## free-standing θ-Al₂O₃(001) slab (C2/m) with 6 cation layers, lattice allowed to relax in the film plane, areas evaluated as cut, nothing adsorbed, axes of the 11.8 × 2.9 × 5.6 Å cell
PBEsol on r2SCAN+rVV10 geometries results
remark: not checked against measurements
surface energy (mean of both faces): 1.9 J/m^2

## Si–Si oxidation by ClO⁻(aq) in silicon modeled as the SiF₃-SiH₃ cluster, 3 extra explicit H2O, [etchant] = 1 M, multistep oxidation pathway
LC-ωPBE-D3(BJ)/SMD//B3LYP-D4 results
remark: this method missed its lab check; only the oxidant's O transfer was searched, and its Cl transfer may be much faster
Gibbs free energy barrier at 25 °C (largest rise from the reactants or any preceding minimum): 64.6 kJ/mol
log10 of the reaction rate per bond in 1/s from the Eyring equation at 25 °C with 1 M etchant: 1.5

## α-cristobalite SiO₂(101) surface with 4.9 single silanol groups per nm², band of the O-H stretch of OH bonded to Hf and Si (one mode per cell) at the reacting site after the step Hf-O-H* + Ti(OMe)4 → Hf-O-Ti(OMe)3* + MeOH (earlier: HfCl4 binds at O-H and loses Cl as HCl, then H2O replaces the grafted group's Cl with OH, releasing HCl (three times)), cell covering 1.6 square nanometres
rev-vdW-DF2 results
remark: not checked against measurements; the product may have lower forms
integrated IR absorption intensity per cell, polarised along the surface normal: 0.4 km/mol

## gaseous Mg(SiMe3)Cl, name: chloro(trimethylsilyl)magnesium
binary-encounter-Bethe (BEB) theory on Hartree-Fock orbitals with an ωB97M-V threshold results
remark: not checked against measurements
total ionisation cross section σ_ion for 10 eV electrons: 0.385 Å²
total ionisation cross section σ_ion for 12 eV electrons: 1.06 Å²
total ionisation cross section σ_ion for 15 eV electrons: 3.25 Å²
total ionisation cross section σ_ion for 20 eV electrons: 7.80 Å²
total ionisation cross section σ_ion for 30 eV electrons: 13.6 Å²
total ionisation cross section σ_ion for 50 eV electrons: 17.7 Å²